When the reaction HfCl4 → HfCl3* + Cl* at a full inhibitor layer of FC6H4NH2 (bound by FC6H4NH2 + OH* → C6H5NF* + H2O; 3.3 per nm²) on non-crystalline HfO2 with 6.7 surface OH groups per square nanometer (1.19 nm² surface unit cell) is calculated with ωB97M-V//r²SCAN+rVV10 (remark: not checked against measurements; one patch of a glass that a learned potential made), the reaction energy with the products still adsorbed, referenced to the separated reactants is -2.13 eV. When tris(cyclopentadienyl)lanthanum adsorbed on a full inhibitor layer of butanethiol (bound by BuSH → C4H9S* + ½ H2; 5.6 per nm²), less one molecule per cell, on TiN(100) (clean surface) (1.78 nm² surface unit cell) is calculated with r²SCAN+rVV10 (remark: not checked against measurements; the reference layer relaxed to a lower form), the molecular E_ads, negative for exothermic adsorption is -0.83 eV. We ran HSE06-D3(BJ)//r²SCAN+rVV10 on the reaction O-[C5H10F3Si]* + HfCl4 → O-HfCl3* + [C5H10F3Si]Cl at a full inhibitor layer of (dimethylamino)dimethyl(3,3,3-trifluoropropyl)silane (bound by SiMe2(C2H4CF3)(NMe2) + H* → SiC5H10F3* + C2H7N; 2.1 per nm²) on non-crystalline SiO2 with 4.1 surface OH groups per square nanometer (1.45 nm² surface unit cell) (remark: not checked against measurements; one patch of a glass that a learned potential made; the slab has a lower form) and found that its E_TS − E(separated reactants) is 1.41 eV, its activation barrier relative to the adsorbed state is 2.03 eV, its reaction energy with the products still adsorbed, referenced to the separated reactants is -0.18 eV and its overall energy change of reaction from isolated reactants to isolated products is 0.48 eV. We ran r²SCAN+rVV10 on the reaction C3H9Si* → CH3* + C2H6Si* at a full inhibitor layer of (dimethylamino)trimethylsilane (bound by SiMe3(NMe2) → SiC3H9* + C2H6N*; 1.1 per nm²) on Ru(0001), with a quarter layer of O in hcp hollows (2×2) (1.76 nm² cell) (remark: this method missed its lab check on layers' densities and losses; the products may lie far above their lowest places) and found that its E_rxn, adsorbed final state is 0.81 eV.